{"compound": "N_O in a-InGaZnO4 (cooling rate 3 K/ps)", "system": "at an O site originally bonded to Ga at 1.84 Å, Ga at 1.86 Å, In at 2.20 Å", "method": "DD-PBE0", "remark": "a learned potential made the glass; not checked against measurements, and a related check on crystals missed; a single hole may be bound too weakly; one site in one model", "transition level below conduction band (0/-1) [eV]": 1.62, "transition level above valence band (0/-1) [eV]": 2.05}